DFT results

r²SCAN+rVV10 predicts that the (101) facet of ZrNi₂Al₄Si in I4/mmm (spin-unpolarized) has a surface energy per unit area of 1.78 J/m^2. r2SCAN gives SrCa₂LaIr in P4/mmm a hyperbolic bandwidth of 0.00 eV, a chroma of 7, a lightness index L* of 75, a CIE a* of 5, a b* of -5 and a minimum plasma frequency over polarization directions of 2.91 eV. r2SCAN gives LiTl₂CrF₆ in Fm3̄m a volume of 13.8 Å³ per atom. r2SCAN gives TlSe-type InGaSe₂ in I4/mcm a calculated band gap Eg of 0.00 eV. r2SCAN gives Ba₂BiAlSe₅ in Pnma a bulk modulus B0 of 29 GPa. r²SCAN+rVV10 predicts that LiCaGa₂ in Cmcm has a formation enthalpy of -0.43 eV atom⁻¹. r2SCAN gives V5WSi2 in P-4m2 a ΔE vs. competing phases of 2 meV atom⁻¹ and a N(EF) of 1.13 per eV per atom. r2SCAN predicts that the (105) surface of Mn4CuGa2 in I4/mmm has a vacuum work function of 4.22 eV. r²SCAN+rVV10 predicts that Zn2SnSb2I2 in P-4m2 has a shear elastic modulus of 14 GPa and an E of 36 GPa. r²SCAN+rVV10 gives CsDySb2Te5 in Pnma a ρ_calc of 5.83 g/cm³ and a ΔE vs. competing phases of 28 meV atom⁻¹. r2SCAN predicts that SiB₄O₈ in C2 has a volume of 9.1 Å³ per atom. r2SCAN gives the (100) surface of TlAsO3 in P21/c a surface energy per unit area of 0.15 J/m^2. HSE06 gives AlVAs₂O₆ in R3 a calculated direct band gap of 3.17 eV. HSE06 predicts that Al₃VO₇ in R3m has a calculated band gap Eg of 4.91 eV. r2SCAN predicts that the (101̄1) facet of anti-NiAs-type niobium(III) nitride has a surface energy per unit area of 2.40 J/m^2. Boltzmann equation in r²SCAN+U predicts that La₂VO₅ in Pnma (temperature: 300) (remark: without scattering by spins) has an isotropically averaged lattice contribution to the thermal conductivity at 300 K (DFT+U, r2SCAN functional) of 2.75 W m-1 K-1, a lattice thermal conductivity along the least conductive direction at 300 K (BTE, r2SCAN+U) of 2.21 W m-1 K-1 and a lattice thermal conductivity anisotropy κ_max/κ_min at 300 K (r2SCAN+U, BTE) of 1.56.